AsLaNRh(100) surface [P4/nmm], terminated by AsLaNRh over AsLaNRh
functional: r²SCAN
E_vac − E_F: 2.93 eV

Ag3NbS4 [P-43m], interstitial Ag
functional: r2SCAN+rVV10 with HSE06 band edges
E_ZPL (hole capture, initial charge 0): 1.73 eV
d_FC (hole capture, initial charge state 0): 0.05 eV
peak emission energy E_em for hole capture at charge 0 (if radiative): 1.67 eV
emission bandwidth at 300 K for hole capture by a center of charge 0: 0.12 eV

yttrium palladium germanide (Y₄Pd₃Ge) [Pmm2], (011) slab, terminated by Y over Pd and Ge
functional: r²SCAN
E_vac − E_F: 3.35 eV

monoclinic zirconia, N-on-O substitution next to a Ti-on-Zr substitution
functional: r²SCAN
transition level ε(4+/3+) measured from the VBM: 0.37 eV
transition level ε(3+/2+) measured from the VBM: 1.00 eV
transition level ε(2+/-) measured from the VBM: 1.24 eV
transition level ε(-/2-) measured from the VBM: 3.73 eV

delta-germanium disulfide [I4₁/acd], S self-interstitial
functional: r2SCAN+rVV10 with HSE06 band edges
remark: further charges may be stable
number of unpaired electrons (q = +2): 0.00
number of unpaired electrons (q = +1): 1
number of unpaired electrons (q = 0): 0.00
number of unpaired electrons (q = -2): 0.00

SiB₃ (silicon triboride) [Imma], B vacancy, Wyckoff site 8h, x = 0, y = 0.07, z = 0.73, growth conditions giving the lowest defect formation energy
functional: r2SCAN with HSE06 band edges
remark: further charges may be stable
formation energy E_f of the defect with charge +1 for a Fermi level at the top of the valence band: 3.17 eV
formation energy E_f of the defect with charge -1 for a Fermi level at the top of the valence band: 4.09 eV

lanthanum silver silicide (LaAg₂Si₂) [I4/mmm], (112) slab, terminated by Si over LaAg₂
functional: r²SCAN
E_surf: 1.15 J m-2

tetragonal lutetium pyrogermanate
functional: r²SCAN
distance between the nearest germanium and oxygen atoms: 1.74 Å
distance between the nearest lutetium and oxygen atoms: 2.18 Å

Fe₀.₇₅Sn₀.₂₅Pt₃ [Pm3̄m], random solid solution
functional: r²SCAN
heat of mixing: 12.2 meV/atom
mixing enthalpy interaction parameter: 0.259 eV per shared site
calculated density: 18.08 g/cc
relative excess volume V^E/V_Vegard: 0.2 %

strontium tungsten nitride (Sr₃WN₄) [Pmn2₁], N vacancy, Wyckoff 2a (0, 0.82, 0.14), at the chemical potential limit that most favors the defect
functional: r2SCAN with HSE06 band edges
remark: further charges may be stable
formation energy E_f of the defect with charge +1 for a Fermi level at the top of the valence band: -1.11 eV

CaIn₂O₄ (calcium indate) [Fd3̄m], Sn-on-In substitution
functional: r2SCAN with HSE06 band edges
transition level ε(+/0) measured from the VBM: 3.51 eV
transition level ε(+/0) measured down from the CBM: 0.05 eV

Cd₃O₂S [Cc], H at an interstitial site, at the defect's most favorable μ limit
functional: r2SCAN with HSE06 band edges
defect formation energy at mid-gap: -0.61 eV

Ba3SrZn2W2O12 [R3m], La on Sr's site
functional: r2SCAN with HSE06 band edges
remark: further charges may be stable
transition level ε(+/0) measured from the VBM: 3.80 eV
transition level ε(+/0) measured down from the CBM: 0.69 eV

SSeZn₂ [P3m1], S vacancy, at the defect's most favorable μ limit
functional: r2SCAN with HSE06 band edges
defect formation energy at mid-gap: 2.09 eV

CaMg₂N₂ (calcium magnesium nitride) [P3̄m1], Ca-on-Mg antisite defect
functional: r2SCAN with HSE06 band edges
transition level ε(+/0) measured from the VBM: 0.22 eV
transition level ε(+/0) measured down from the CBM: 3.03 eV

4H-silicon carbide [P6₃mc], Y-on-C substitution, site 2a: 0 0 0.19
functional: HSE06
remark: further charges may be stable
transition level ε(3+/2+) measured from the VBM: 1.22 eV
transition level ε(3+/2+) measured down from the CBM: 1.93 eV
transition level ε(2+/+) measured from the VBM: 1.95 eV
transition level ε(2+/+) measured down from the CBM: 1.19 eV
transition level ε(+/-) measured from the VBM: 2.56 eV
transition level ε(+/-) measured down from the CBM: 0.58 eV